Simulation summary

Ta8CN7 (Fm-3m) by DFT (r2SCAN) → bulk modulus 343 GPa